Computed values

- MoSSe in P-3m1: GFN1-xTB (tight binding) (remark: doubtful: it relaxed to a cell whose proportions differ from the given one's by over 8%) energy relative to the P3m1 order -4.547 meV/atom
- W<sub>2</sub>S<sub>3</sub>Se in P-3m1: GFN1-xTB (tight binding) energy relative to the P3m1 order 1.401 meV/atom